When HgZn2Te3 (space group Imm2) is calculated with GLLB-SC, the electron effective mass is 0.05 m_e.

When NaYIn2I6 (space group #146) is calculated with DFT-PBEsol, the electron effective mass is 1.39 m_e.

When Cd4SSe2Te (space group #121) is calculated with DFT (r2SCAN), the electron effective mass is 0.10 m_e.

When KLiMgSe2 (space group I-4m2) is calculated with DFT (r2SCAN), the electron effective mass is 0.26 m_e.

We ran vdW-DF-cx on BaPdH2 (space group #166) and found that its electron effective mass is 0.32 m_e.

We ran DFT (r2SCAN) on Cs2KZrOCl5 (space group I4mm) (remark: doubtful) and found that its electron effective mass is 2.05 m_e.

We ran DFT (LDA) on ordered AlP0.5As0.5 (space group #11) (remark: doubtful) and found that its electron effective mass is 0.18 m_e.

When CsNbS2 (space group #187) is calculated with MGGAC (remark: doubtful), the electron effective mass is 0.83 m_e.

We ran GLLB-SC on TiSiC2 (space group #156) (remark: doubtful) and found that its electron effective mass is 0.37 m_e.

We ran r²SCAN+D3(BJ)-ATM+SOC on CsAg2Br3 (space group #71) and found that its electron effective mass is 0.30 m_e.

We ran DFT-PBEsol on CdIn4P4S (space group #160) and found that its electron effective mass is 0.05 m_e.

When TlMgInI2Br4 (space group #5) is calculated with hybrid DFT (HSE06), the electron effective mass is 0.87 m_e.